Calculated properties

Task: estimate the PBEsol result for Ag substituting for Zn (Ag_Zn) in MgCd2ZnTe4 [Pm, No. 6] (1-in-4 replacement).
Answer: substitution energy 1.2 eV

Q: What does rev-vdW-DF2 give for HfSeH2 [R-3m, No. 166]?
A: The hole mass (harmonic mean over directions) is 0.503 m_e.

Task: estimate the MACE-MPA-0 (machine-learned potential) result for YRhNiB2C [I-4m2, No. 119].
Answer: energy of formation -0.6 eV per atom

Q: What does PET-OMat-S (machine-learned potential) give for a neutral Cl vacancy (site 3 of 3) in KMnCl3 [P-1] (30-atom cell, from the pure elements)?
A: The defect formation energy is 3.5 eV.